First-principles data

| compound | system | functional | remark | mean absolute ⁶⁷Zn NQCC (C_Q) across 14 sites where that atom is Zn [MHz] | ⁶⁷Zn NMR quadrupolar coupling magnitude abs(C_Q), lowest of 14 Zn sites [MHz] | unsigned ⁶⁷Zn QCC (C_Q), max. over 14 Zn sites [MHz] | standard deviation (1σ) of the magnitude of the ⁶⁷Zn quadrupolar coupling constant C_Q over 14 Zn sites [MHz] | size of the quadrupole coupling C_Q of ⁶⁷Zn (mean over the 9 sites where it's bonded to 3 O and 1 H) [MHz] | size of the quadrupole coupling C_Q of ⁶⁷Zn (mean over the 4 sites where it's bonded to 4 O and 1 H) [MHz] |
|---|---|---|---|---|---|---|---|---|---|
| a-InGaZnO₄ (cooling rate 270 K/ps) | nearest metal to an H on metal at interstitial H (charge -1) | LAK on r2SCAN geometries | such values missed their lab check; a learned potential made the glass; some sites aren't minima in HSE06; some sites include a lasting rearrangement of the glass; most sites probably have a lower form | 23.2 | 10.9 | 49.3 | 10.1 | 20.2 | 23.6 |